First-principles data

We ran HSE06 on C interstitial near the interface of SiO₂ on both c-plane faces of 4H-SiC (model no. 3) (5.4 Å into the 4H-SiC from interface 2, the C face, (000-1), of 4H-SiC against SiO2, bonded to 1 C + 2 Si at charge +2, bonded to 4 Si at charge -2) (remark: one site in one model; this method missed its lab check; includes rebonding) and found that its optical transition level for charge 0 → -1 above EV of 4H-SiC is 3.21 eV, its relaxation energy after the vertical transition from charge 0 to -1 is 0.54 eV, its optical transition level for charge -1 → 0 above EV of 4H-SiC is 1.87 eV, its relaxation energy after the vertical transition from charge -1 to 0 is 0.79 eV and its ΔQ (0/-1) is 2.1 amu^½ Å. When gaseous ICl (name: iodine monochloride) is calculated with binary-encounter-Bethe (BEB) theory on G0W0 levels//ωB97X-D3(BJ) (remark: not checked against measurements), the total electron-impact ionization cross section at 12 eV is 0.605 Å², the total electron-impact ionization cross section at 15 eV is 1.95 Å², the total electron-impact ionization cross section at 20 eV is 4.21 Å², the total electron-impact ionization cross section at 30 eV is 6.90 Å², the total electron-impact ionization cross section at 50 eV is 8.64 Å² and the total electron-impact ionization cross section at 70 eV is 8.68 Å². When Ru(Me-amd)2(CO)2 adsorbed on Ru(0001) (Me-amd: N,N'-dimethylacetamidinate) is calculated with RPBE//rev-vdW-DF2 (remark: the same calculation in rev-vdW-DF2 missed its lab check), the adsorption energy ΔE_ads (exothermic negative) is -0.78 eV. We ran LC-ωPBE-D3(BJ)/SMD//B3LYP-D4 on the aqueous-phase breaking of the Si-H bond of SiH(OH)₂-H by the F⁻ ion (3 further explicit waters, etchant at 1 mol/L, an alternative to the lowest path found, associative path) (remark: this method missed its lab check) and found that its largest free energy barrier at 25 °C measured from the reactants or any preceding minimum is 89.3 kJ mol⁻¹. When the product complex in the MoF₄ + SiCl₃F abstraction channel of the gas-phase MoF₅ + SiCl₃ reaction (triplet) is calculated with PW6B95-D3(BJ)//ωB97X-D3(BJ) (remark: not checked against measurements), the H − H(separated reactants) at 298 K is -282.3 kJ mol⁻¹. We ran RPBE//rev-vdW-DF2 on the reaction Al(N(CH3)2)Cl2* → Al(N(CH3)2)Cl* + Cl* on Al/Cu-terminated η2-CuAl(001) (axes b < c < a) (remark: this method puts whole depositions too far uphill) and found that its ΔE of reaction with adsorbates at infinite separation is 0.00 eV. We ran HSE06 on r2SCAN geometries on an In atom (bonded to 5 O at 2.10 to 2.29 Å) in amorphous mixed oxide of indium, gallium and zinc in the atomic proportions 10:1:1 (defect-free, quenched sample 7) (remark: such values missed their lab check, which had only other elements; a learned potential made the glass) and found that its C_Q(¹¹⁵In) is 176 MHz. When interstitial H (charge +1; 1.3 Å into the GaN from the interface at the Ga face (0001) of GaN; nearest its centre are H at 0.0 Å, N at 1.0 Å and Ga at 2.1 Å) in a stack of GaN(0001)–Al₂O₃ interface structure is calculated with PBEsol on HSE06 geometries (remark: atoms' shifts narrowly missed their lab check; one small model of the interface; the glass has partly ordered), the defect-induced N 1s BE shift in the initial-state approximation (one atom, 3.4 Å from the defect center) is 0.33 eV, the mean defect-induced chemical shift of the gallium 2p binding energy (initial state, 2 atoms at 3.4 Å from the defect centre) is 0.36 eV and the defect-induced O 1s BE shift in the initial-state approximation (one atom, 3.4 Å from the defect center) is 0.40 eV.